Computed values

formula  symmetry  functional  remark  result
Li2RuIn  No. 216  PBEsol  -  wavenumber of the lowest-lying optical phonon at the Brillouin zone centre (negative if imaginary) 176.0 1/cm; electron-phonon coupling parameter 0.238; mean free path of electrons at 300 K 10.00 nm
K3In2GaO6  No. 12  SevenNet-l3i5 (machine-learned potential)  without LO-TO splitting  highest-frequency Γ mode without LO–TO splitting 478 1/cm